DFT results

Crystal	Space group	Case	Method	Remark	Result
ordered SnSe$_{1.25}$S$_{0.75}$	No. 8	uniaxial strain ∥ [001]: +1.5%	MACE-MPA-0+D3(BJ) (machine-learned potential)	-	strain energy 0.427 meV atom⁻¹; longitudinal stress in uniaxial tension (+) or compression (−) 0.368 GPa
calcite-type GaBO$_3$	No. 167	(0001) biaxial strain, ε = +1.2%	DFT (r2SCAN)	-	strain energy 3.862 meV atom⁻¹; average in-plane stress (σ$_{xx}$ + σ$_{yy}$)/2 (tensile > 0) 6.212 GPa
Fe$_3$TlTe$_3$	No. 176	uniaxial strain ∥ [0001]: +1.6%	CHGNet 0.3.0 (machine-learned potential)	-	strain energy 0.614 meV atom⁻¹; longitudinal stress in uniaxial tension (+) or compression (−) 0.318 GPa
PtCu$_3$Al$_4$	No. 123	(001) biaxial strain, ε = +3%	DFT-PBEsol	doubtful	strain energy 8.154 meV atom⁻¹